DFT results

Within r2SCAN+D3(BJ), tetragonal FeMnS<sub>2</sub> in P-4m2 (remark: doubtful: it includes the strain energy of another functional's geometry) is found to have an energy of formation of -0.5 eV/atom.
In2B5N7 in Cm was studied in r2SCAN meta-GGA, where its energy of formation equals -0.5 eV/atom.
Within HSE06 hybrid DFT, orthorhombic Mo<sub>6</sub>NbTaTi in Fmm2 (remark: doubtful: it includes the strain energy of another functional's geometry) is found to have an energy of formation of -0.1 eV/atom.
Within vdW-DF-cx, TiS3 in Cmcm (remark: doubtful: it includes the strain energy of another functional's geometry) is found to have an energy of formation of -1.2 eV/atom.
Within DFT (PBEsol), Ta3MoN4 in P2/m is found to have an energy of formation of -1.0 eV/atom.
orthorhombic RuNbP in Pnma was studied in r2SCAN meta-GGA, where its energy of formation equals -0.9 eV/atom.
tetragonal AlCuBaSi<sub>2</sub> in I-4m2 was studied in vdW-DF3-opt1 (remark: doubtful: it includes the strain energy of another functional's geometry), where its energy of formation equals -0.3 eV/atom.
tetragonal Ga<sub>2</sub>CoIr in P4/mmm was studied in OFR2 (remark: doubtful: it includes the strain energy of another functional's geometry), where its energy of formation equals -0.3 eV/atom.
monoclinic SnCdAg<sub>2</sub>TeS<sub>2</sub>Se in Cm was studied in PET-OMat-S+D3(BJ) (machine-learned potential), where its energy of formation equals -0.3 eV/atom.
orthorhombic SnCu<sub>2</sub>Au in Amm2 was studied in r2SCAN meta-GGA, where its energy of formation equals 0.0 eV/atom.
orthorhombic PtScGe in Pnma was studied in DFT-LDA (remark: doubtful: it includes the strain energy of another functional's geometry), where its energy of formation equals -1.1 eV/atom.
RhPt in R-3m was studied in WC (remark: doubtful: it includes the strain energy of another functional's geometry), where its energy of formation equals 0.0 eV/atom.
hexagonal Au<sub>2</sub>ScMgSi<sub>2</sub> in P-6m2 was studied in r2SCAN+SOC, where its energy of formation equals -0.6 eV/atom.
Within HSE06 hybrid DFT, tetragonal Ni<sub>8</sub>B<sub>3</sub>C in P422 is found to have an energy of formation of 0.0 eV/atom.
Within r2SCAN meta-GGA, orthorhombic Ga<sub>2</sub>Mg<sub>4</sub>Sr in Cmmm is found to have an energy of formation of -0.3 eV/atom.
Within WC, Pb4MgSe3S2 in P1 (remark: doubtful: it includes the strain energy of another functional's geometry) is found to have an energy of formation of -0.8 eV/atom.
Within DFT-LDA, hexagonal AlPtU in P-62m (remark: doubtful: it includes the strain energy of another functional's geometry) is found to have an energy of formation of -0.5 eV/atom.
L12 InAg<sub>3</sub> was studied in r2SCAN meta-GGA, where its energy of formation equals 0.0 eV/atom.
cubic Ga<sub>6</sub>FeY<sub>2</sub> in Fm-3m was studied in HSE06 hybrid DFT (remark: doubtful), where its energy of formation equals -0.5 eV/atom.
Within HSE06 hybrid DFT, trigonal CaCsSbCl<sub>6</sub> in P312 is found to have an energy of formation of -1.8 eV/atom.
tetragonal AgPtSc in P4/nmm was studied in HSE06 hybrid DFT (remark: doubtful: it includes the strain energy of another functional's geometry), where its energy of formation equals -0.8 eV/atom.
Within AM05, cubic RhPSe in P2<sub>1</sub>3 (remark: doubtful: it includes the strain energy of another functional's geometry) is found to have an energy of formation of -0.7 eV/atom.
Au4Sn3Sb in Pmm2 was studied in DFT (PBEsol), where its energy of formation equals -0.1 eV/atom.
monoclinic Y<sub>6</sub>SiSe<sub>3</sub>S<sub>2</sub> in C2/m was studied in DFT (PBEsol), where its energy of formation equals -1.8 eV/atom.